DFT results

Task: estimate the MACE-MPA-0 (machine-learned potential) result for Co1 Fe1 Sn2 (P6/mmm) (remark: without LO-TO splitting).
Answer: highest optical phonon frequency at Γ 233 1/cm

Q: What does PBE give for Ca2 Pt1 Zn1 (Amm2) (uniaxially strained by -0.8% along [010])?
A: The computed energy band gap is 0.0 eV.